With GGA-PBEsol, we obtain for the band of the C-H stretch of CH bonded to two C and Ru (5 modes per cell) at the reacting site after the step RuCp2 → Ru(C5H5)* + C5H5* on bare Ir(111) (1.0 nm² cell) (remark: not checked against measurements; the product may have lower forms) an infrared intensity (per cell, field normal to the surface) of 1.2 km/mol.